r²SCAN run on MnPtO3 (R-3) (remark: doubtful) finished: hole eff. mass (directional harmonic avg.) = 2.576 m₀
GGA-PBEsol run on NaAgMnTe2 (Cm), at 1 gigapascals finished: hole eff. mass (directional harmonic avg.) = 0.311 m₀, largest single-site spin moment (m_max) = 4.042 μ_B